Computed values

amorphous HfO$_{2}$ with 6.7×10¹⁴ OH/cm², reaction O-[C2H6ClSi]* + HfCl4 → O-HfCl3* + [C2H6ClSi]Cl at a full inhibitor layer of dichlorodimethylsilane (bound by SiMe2Cl2 + H* → SiC2H6Cl* + HCl; 3.3 per nm²), in-plane cell area 1.19 nm², pressure of the gas 10 Pa by transition-state theory on optB88-vdW//r²SCAN+rVV10 (remark: not checked against measurements; from a constrained structure, not a true saddle; one patch of a glass that a learned potential made; with estimated vibrations) -> log10 of the net rate per site in s⁻¹, ignoring competing reactions (150 °C) -19.7, log10 of the net rate per site in s⁻¹, ignoring competing reactions (250 °C) -16.2, log10 of the net rate per site in s⁻¹, ignoring competing reactions (350 °C) -13.8
(110)-oriented Mo with a (2×1) superstructure of O in threefold hollows (one O per two surface Mo atoms), reaction Hf(NMe2)4 → HfC6H18N3* + C2H6N* (Hf(NMe2)4 = tetrakis(dimethylamido)hafnium) at a full inhibitor layer of aniline (bound by aniline → C6H6N* + ½ H2; 3.9 per nm²), in-plane cell area 1.82 nm², pressure of the gas 10 Pa by transition-state theory on optB88-vdW//r²SCAN+rVV10 (remark: not checked against measurements; from a constrained structure, not a true saddle; the final products' energy is unknown; the inhibitors move aside, over an unknown barrier; with estimated vibrations) -> log10 of the net rate per site in s⁻¹, ignoring competing reactions (150 °C) -52.7, log10 of the net rate per site in s⁻¹, ignoring competing reactions (250 °C) -44.1, log10 of the net rate per site in s⁻¹, ignoring competing reactions (350 °C) -38.2
α-cristobalite SiO2(101) with 4.9 single silanols per nm², reaction Ru(tmm)(CO)3 → Ru(tmm)(CO)2* + CO (Ru(tmm)(CO)3 = tricarbonyl(trimethylenemethane)ruthenium) at a full inhibitor layer of (dimethylamino)trimethylsilane (bound by SiMe3(NMe2) + H* → SiC3H9* + C2H7N; 2.5 per nm²), 1.63 nm² cell, gas at 10 Pa by transition-state theory on ωB97M-V//r²SCAN+rVV10 (remark: not checked against measurements; with estimated vibrations) -> log10 of the net rate per site in s⁻¹, ignoring competing reactions (150 °C) -23.0, log10 of the net rate per site in s⁻¹, ignoring competing reactions (250 °C) -18.6, log10 of the net rate per site in s⁻¹, ignoring competing reactions (350 °C) -15.6
bare Cu(111) slab, reaction [C4H7O2]* + Ru(tmm)(CO)3 → [C4H7O2]Ru(tmm)(CO)2* + CO (Ru(tmm)(CO)3 = tricarbonyl(trimethylenemethane)ruthenium) at a full inhibitor layer of butanoic acid (bound by nPrCOOH → C4H7O2* + ½ H2; 6.1 per nm²), less one molecule per cell,, in-plane cell area 1.48 nm², pressure of the gas 10 Pa by transition-state theory on rev-vdW-DF2//r²SCAN+rVV10 (remark: not checked against measurements; an unconfirmed saddle; the separated products may be too high; with estimated vibrations) -> log10 of the net rate per site in s⁻¹, ignoring competing reactions (150 °C) -27.2, log10 of the net rate per site in s⁻¹, ignoring competing reactions (250 °C) -22.2, log10 of the net rate per site in s⁻¹, ignoring competing reactions (350 °C) -18.8
bare Ru(0001) slab, reaction Ru(tmm)(CO)3 → C7H5O3Ru* + H* (by C-H scission; Ru(tmm)(CO)3 = tricarbonyl(trimethylenemethane)ruthenium) at a full inhibitor layer of butyltrihydroxysilane (bound by Si(nBu)(OH)3 → SiC4H11O3* + ½ H2; 5.1 per nm²), in-plane cell area 1.57 nm², pressure of the gas 10 Pa by transition-state theory on optB88-vdW//r²SCAN+rVV10 (remark: not checked against measurements; from a constrained structure, not a true saddle; the final products' energy is unknown; the inhibitors move aside, over an unknown barrier; with estimated vibrations) -> log10 of the net rate per site in s⁻¹, ignoring competing reactions (150 °C) -46.0, log10 of the net rate per site in s⁻¹, ignoring competing reactions (250 °C) -37.5, log10 of the net rate per site in s⁻¹, ignoring competing reactions (350 °C) -31.6
bare TiN(100), reaction [C2H5S]* + Ru(tmm)(CO)3 → [C2H5S]Ru(tmm)(CO)2* + CO (Ru(tmm)(CO)3 = tricarbonyl(trimethylenemethane)ruthenium) at a full inhibitor layer of diethyl sulfide (bound by Et2S → C2H5S* + C2H5*; 2.2 per nm²), less one molecule per cell,, 1.78 nm² cell, gas at 10 Pa by transition-state theory on r²SCAN+rVV10 (remark: not checked against measurements; a spectator ligand has slipped on or left its metal; an unconfirmed saddle; the separated products may be too high; the top may be a constrained point on the way into the layer; with estimated vibrations) -> log10 of the net rate per site in s⁻¹, ignoring competing reactions (150 °C) -8.0, log10 of the net rate per site in s⁻¹, ignoring competing reactions (250 °C) -6.9, log10 of the net rate per site in s⁻¹, ignoring competing reactions (350 °C) -6.2
bare W(110) slab, reaction ZrCp(NMe2)3 → Zr(C5H5)(NMe2)2* + NMe2* (ZrCp(NMe2)3 = (cyclopentadienyl)tris(dimethylamido)zirconium) at a full inhibitor layer of (dimethylamino)trimethylsilane (bound by SiMe3(NMe2) → SiC5H14N* + ½ H2; 2.0 per nm²), in-plane cell area 1.48 nm², pressure of the gas 10 Pa by transition-state theory on rev-vdW-DF2//r²SCAN+rVV10 (remark: not checked against measurements; a product has no bond to the surface, and might desorb; an unconfirmed saddle; the inhibitors move aside, over an unknown barrier; the product can fall back, so it assumes a further step that takes 1 s; with estimated vibrations) -> log10 of the net rate per site in s⁻¹, ignoring competing reactions (150 °C) -32.8, log10 of the net rate per site in s⁻¹, ignoring competing reactions (250 °C) -27.8, log10 of the net rate per site in s⁻¹, ignoring competing reactions (350 °C) -25.3
(0001)-oriented wurtzite ZnO with a hydroxyl-terminated surface carrying 5.6 bridged OH groups/nm², reaction O-[C3H9Si]* + Hf(NMe2)4 → O-Hf(NMe2)3* + [C3H9Si]NMe2 (Hf(NMe2)4 = tetrakis(dimethylamido)hafnium) at a full inhibitor layer of (dimethylamino)trimethylsilane (bound by SiMe3(NMe2) + H* → SiC3H9* + C2H7N; 2.8 per nm²), less one molecule per cell,, in-plane cell area 1.44 nm², pressure of the gas 10 Pa by transition-state theory on optB88-vdW//r²SCAN+rVV10 (remark: not checked against measurements; an unconfirmed saddle; the polar slab has an unscreened field; with estimated vibrations) -> log10 of the net rate per site in s⁻¹, ignoring competing reactions (150 °C) -5.2, log10 of the net rate per site in s⁻¹, ignoring competing reactions (250 °C) -5.3, log10 of the net rate per site in s⁻¹, ignoring competing reactions (350 °C) -5.6